First-principles data

Au2TeI6 in C2/c
functional: HSE06 with spin-orbit coupling where it matters, averaged at 300 K, over all directions
average hole effective mass (HSE06): 1.87 m₀